Calculated properties

compound	symmetry	method	density of states within about 0.4 eV of the Fermi level [states/eV per atom]
triclinic Y<sub>6</sub>Si<sub>2</sub>SbTe<sub>3</sub>	#2	PBEsol	0.250